DFT results

When the complex formed by an O vacancy defect and a substitutional W impurity at the Hf site in monoclinic hafnium(IV) oxide (charge -1, spin 3/2, on the O site with 3 Hf at a mean 2.08 Å, about C1 symmetry, nucleus: Hf with 7 O at 2.05 to 2.25 Å, 3.31 Å from the atom with the most spin) is calculated with DD-PBE0 on HSE06 geometries (remark: hardly checked against measurements for such a metal; the isotropic part lacks core polarization), the isotropic ¹⁷⁷Hf hyperfine coupling a is 5.33 MHz and the axial ¹⁷⁷Hf hyperfine coupling b (A∥ = a + 2b) is -0.16 MHz.